DFT results

Calculations on La8Al2Ge in C2/m with DFT (r2SCAN) yield a volume of 31.2 Å^3/atom.

With r2SCAN + spin-orbit coupling, we obtain for RbLiSiAs2 in C2/m a magnitude of the valence-band spin splitting of 0.00 meV, a k-linear spin-splitting coefficient of the valence band of 0.00 eV Å, a SOC-induced conduction-band spin splitting of 0.00 meV and a linear spin-splitting coefficient of the conduction band of 0.00 eV Å.

With DFT (r2SCAN), we obtain for LiBaGaF6 in P312 a volume of 14.5 Å^3/atom.

With DFT (r2SCAN), we obtain for Ti6AgSn in P-6m2 an occupation n_5p per Sn atom of 3.3 and a centre of gravity of the occupied Sn 5p states with respect to the Fermi energy of -3.13 eV.